First-principles data

Compound  Space group  Method  Result
Cs2CeAs2O6  C2/m  HSE06  computed energy band gap 2.51 eV
La₈GaSn₂  C2/m, No. 12  r2SCAN  orbital-resolved DOS at E_F for La 5d (eV⁻¹ per La atom) 1.07; orbital-resolved DOS at E_F for La 4f (eV⁻¹ per La atom) 0.11; orbital-resolved DOS at E_F for Ga 4s (eV⁻¹ per Ga atom) 0.019; orbital-resolved DOS at E_F for Ga 4p (eV⁻¹ per Ga atom) 0.27; orbital-resolved DOS at E_F for Sn 5s (eV⁻¹ per Sn atom) 0.021; orbital-resolved DOS at E_F for Sn 5p (eV⁻¹ per Sn atom) 0.17
C4H10N4Si  P21  r2SCAN+rVV10  principal EFG component V_zz at the Si site 8.72 ×10²¹ V/m²; EFG asymmetry parameter η at the Si site 0.02
ZrCuAs₂  P4/nmm, No. 129  r2SCAN  incompressibility 121 GPa
CsZn₂TlSb₂  P3̄m1, No. 164  r2SCAN+rVV10  ab-plane effective electron mass 0.24 m_0; effective mass of electrons along the crystallographic c axis 0.34 m_0
Sc₄IrBi₂  I4/mcm, No. 140  r2SCAN  g(E_F) 0.33 per eV per atom
Cs₄AcPa₃O₁₂  Im3̄m, No. 229  r2SCAN  E_form -3.00 eV/atom
Pd₂Pt₃Cu₂  C2/m, No. 12  r2SCAN  modulus of the copper nuclear quadrupole coupling e²Qq/h 4.37 MHz; maximum copper nuclear quadrupole resonance (NQR) frequency 2.36 MHz
MnCo₄  I4/m, No. 87  r2SCAN  plasma frequency 5.85 eV; rms band velocity at the Fermi level 4.75 ×10⁵ m/s; figure of merit ρ_0λ 9.09 ×10⁻¹⁶ Ω m²; ħω_p,min 5.53 eV; ω_p,max 6.45 eV; ρλ along the most favorable axis 6.15 ×10⁻¹⁶ Ω m²
ScTi2Se4  C2/m  r2SCAN  mean Bader charge on scandium atoms 1.73 e; mean Bader charge on titanium atoms 1.52 e; mean Bader charge on selenium atoms -1.19 e
HfNb₃Mn₄  P4/mmm, No. 123  r2SCAN  Hf 5d orbital occupancy per atom 3.2; barycentre of the filled part of the Hf 5d band referenced to the Fermi energy -2.20 eV; Nb 4d orbital occupancy per atom 4.3; barycentre of the filled part of the Nb 4d band referenced to the Fermi energy -2.40 eV; Mn 3d orbital occupancy per atom 5.9; barycentre of the filled part of the Mn 3d band referenced to the Fermi energy -1.46 eV
MgMn₅Se₆  C2/m, No. 12  r2SCAN  elastic tensor component C44 42.6 GPa; elastic tensor component C55 43.5 GPa; elastic tensor component C66 41.2 GPa; elastic tensor component C15 -1.8 GPa; elastic tensor component C25 1.4 GPa; elastic tensor component C35 0.5 GPa
C₉H₉FN₂O  P1̄, No. 2  r2SCAN+rVV10  N 2p orbital occupancy per atom 3.5; VBM-referenced center of mass of the occupied N 2p partial DOS -5.24 eV; F 2p orbital occupancy per atom 5.3; VBM-referenced center of mass of the occupied F 2p partial DOS -6.04 eV
CaLaAuGa  F4̄3m, No. 216  r2SCAN  computed energy band gap 0.00 eV
SrZnPoO  P6₃mc, No. 186  r2SCAN  E_form -1.68 eV/atom
Ba₂Nd₂Cu₂Ti₂O₁₁  P4/mmm, No. 123  r2SCAN  hole effective mass in the ab plane 0.39 m_0
Ra₂AmB₆O₁₂  R3̄, No. 148  HSE06  computed energy band gap 1.19 eV
AgMn₆(P₃O₁₀)(P₂O₇)₂  P2₁/m, No. 11  HSE06  computed E_g^dir 4.04 eV
Cu₃Co₃Te₂O₁₆  P1, No. 1  r2SCAN+U  modulus of rigidity (G) 71.8 GPa; E 181 GPa; Poisson's ratio ν 0.26; D_calc 5.77 g/cm3; bulk modulus B 127 GPa; universal anisotropy 0.04
Nb5S4  I4/m  r2SCAN  g(E_F) 0.53 per eV per atom
TaSb₃O₈  P1, No. 1  r2SCAN  d_NN(Ta–O) 1.88 Å; d_NN(Sb–O) 1.94 Å
YCu₆O₈Cl  Fm3̄m, No. 225  r2SCAN  CIELAB lightness 57; CIE 1976 a* coordinate 0.00; CIELAB b* (+ yellow, − blue) -2; chroma in the CIE L*a*b* colour space 2
C₁₀H₁₂O₄N₂  P1̄, No. 2  r2SCAN+rVV10  elastic tensor component C11 34.7 GPa; elastic tensor component C12 6.6 GPa; elastic tensor component C13 10.1 GPa; elastic tensor component C22 80.4 GPa; elastic tensor component C23 39.5 GPa; elastic tensor component C33 31.9 GPa
AcPuSe₂  R3̄m, No. 166  r2SCAN+rVV10  net magnetization 0.59 T; spin polarisation P(E_F) 52 %